First-principles data

We ran DFT-HSE06 on monoclinic BiPuRb2S4 (P2/m, monoclinic) and found that its calculated minimum direct band gap is 2.53 eV. We ran r²SCAN+rVV10 on rhombohedral BiInS2 (R3m, rhombohedral) and found that its calculated minimum direct band gap is 0.82 eV and its calculated band gap including spin-orbit coupling is 0.19 eV. When monoclinic BaN3NaU (C2/c, monoclinic) is calculated with DFT-HSE06, the calculated minimum direct band gap is 2.17 eV, the calculated band gap including spin-orbit coupling is 1.95 eV and the calculated smallest direct gap including spin–orbit coupling (SOC) is 2.06 eV. We ran GW (G₀W₀@r²SCAN) on monoclinic AsCd2P3Si2 (C2, monoclinic) and found that its calculated minimum direct band gap is 2.03 eV, its quasiparticle renormalization factor Z at the VBM is 0.77, its quasiparticle weight at the conduction band minimum is 0.80, its calculated band gap including spin-orbit coupling is 2.02 eV and its calculated smallest direct gap including spin–orbit coupling (SOC) is 2.02 eV. We ran DFT-HSE06 on monoclinic Ga2I4RbTl (P2/m, monoclinic) and found that its calculated minimum direct band gap is 2.56 eV, its calculated band gap including spin-orbit coupling is 2.26 eV and its calculated smallest direct gap including spin–orbit coupling (SOC) is 2.29 eV. When triclinic I2PdSe (P-1, triclinic) is calculated with r²SCAN+rVV10, the calculated minimum direct band gap is 0.82 eV and the calculated band gap including spin-orbit coupling is 0.69 eV. We ran DFT-HSE06 on monoclinic Ag2F8Zn3 (C2/m, monoclinic) and found that its calculated minimum direct band gap is 3.60 eV and its calculated band gap including spin-orbit coupling is 3.54 eV. When orthorhombic At3BrCd2 (Pmm2, orthorhombic) is calculated with DFT-HSE06, the calculated minimum direct band gap is 2.00 eV, the calculated band gap including spin-orbit coupling is 1.18 eV and the calculated smallest direct gap including spin–orbit coupling (SOC) is 1.18 eV. As measured, ZnTe0.5Se0.5 (alloy, F-43m) has a band gap of 2.12 eV. We ran DFT-HSE06 on tetragonal ordered ZnTe0.5Se0.5 (I-42d, tetragonal) and found that its calculated minimum direct band gap is 2.29 eV, its calculated band gap including spin-orbit coupling is 2.08 eV and its calculated smallest direct gap including spin–orbit coupling (SOC) is 2.08 eV. We ran DFT-HSE06 on trigonal F6LiNbTl (P-31c, trigonal) and found that its calculated minimum direct band gap is 2.40 eV. We ran DFT-HSE06 on K2Na2AcO4 (C2/m) and found that its calculated minimum direct band gap is 0.72 eV. We ran DFT-HSE06 on C15H10ClN3O5 (P-1) and found that its calculated minimum direct band gap is 2.10 eV and its calculated band gap including spin-orbit coupling is 2.09 eV. When orthorhombic HO3Rb2 (Fmmm, orthorhombic) is calculated with DFT-HSE06, the calculated minimum direct band gap is 2.72 eV. We ran DFT-HSE06 on trigonal CdK3Np2O9 (P-3m1, trigonal) and found that its calculated minimum direct band gap is 2.21 eV. We ran DFT-HSE06 on monoclinic AmF10K4 (C2/m, monoclinic) and found that its calculated minimum direct band gap is 2.53 eV. We ran DFT-HSE06 on monoclinic C15H23NO (C2, monoclinic) and found that its calculated minimum direct band gap is 5.13 eV and its calculated band gap including spin-orbit coupling is 5.09 eV.